{"formula": "cubic Y2O3", "sg": "Ia-3", "case": "Si on Y's site next to Zr on Y's site, charge -1, C1 symmetry", "xc": "HSE06 at r2SCAN's lattice", "mean separation of the defect's silicon atom from 2 neighbouring oxygen atoms [Å]": 1.712}